Formula & Symmetry & Case & Method & Remark & Result \\
\hline
tetragonal RuPt intermetallic & P4/nmm & (110) face, 5.7 Å thin film & HSEsol & doubtful & electronic DOS in a window of about ±0.2 eV centered on the Fermi energy 0.706 states/eV per atom \\
Mg2Rh & I4/mmm & - & r²SCAN+rVV10 & doubtful: it includes the strain energy of another functional's geometry & E$_{form}$ -0.42 eV per atom \\
Ir2CuZn & P4mm & (110) surface, 7.7 Å film & r²SCAN & - & work function Φ 5.01 eV \\
In2PAs & P4/mmm & - & HSEsol & - & electronic DOS in a window of about ±0.4 eV centered on the Fermi energy 0.439 states/eV per atom \\
monoclinic InSbS$_4$ & P2/m & - & r²SCAN+rVV10 & - & volume per atom 23.0 Å3/atom \\
tetragonal ZrTa$_2$WC$_4$ (zirconium tantalum tungsten carbide) & I$\bar{4}$m2 & neutral vacancy on the Zr sublattice (V$_{\mathrm{Zr}}$), 32-atom cell, chemical potentials of the pure elements & vdW-DF-cx & doubtful: it includes the strain energy of another functional's geometry & E$_f$ 4.81 eV \\
B11 TiAu & - & Sc substitutional on Au (Sc$_{\mathrm{Au}}$), 1 out of 16 & r²SCAN & - & a-axis length 3.330 Å; c-axis lattice parameter 6.122 Å; average bond length at the dopant site (14 nearest neighbors) 3.012 Å; change in average atomic volume 0.822 % \\
monoclinic AgHg$_2$GaSe$_3$S & Cm & - & HSE & - & volume per atom 26.4 Å3/atom \\
rhombohedral Mn$_4$GaGe$_3$ (manganese gallium germanide) & R3 & neutral vacancy on the Mn sublattice (V$_{\mathrm{Mn}}$) (next to 2 Ga, 5 Ge and 6 Mn), periodic cell with 32 atoms & PBEsol+DMFT & - & largest paramagnetic-state d-shell local moment at long times 1.802 μB; largest instantaneous d-shell moment m$_{inst}$ 2.542 μB \\
Sc9Bi3CN2 & P-3m1 & - & optB88-vdW & doubtful: it includes the strain energy of another functional's geometry & E$_{form}$ -1.00 eV per atom \\
hexagonal Mg$_5$Ni intermetallic & P$\bar{6}$2m & Sn substitutional on Mg (Sn$_{\mathrm{Mg}}$) (next to 10 Mg and 2 Ni), 1 out of 30 & r²SCAN & - & electronic DOS in a window of about ±0.4 eV centered on the Fermi energy 0.389 states/eV per atom \\
Ca2Pd3Zn & R-3m & Zr substituting for Ca, 1 in 8 & HSE & - & electronic DOS in a window of about ±0.4 eV centered on the Fermi energy 0.365 states/eV per atom \\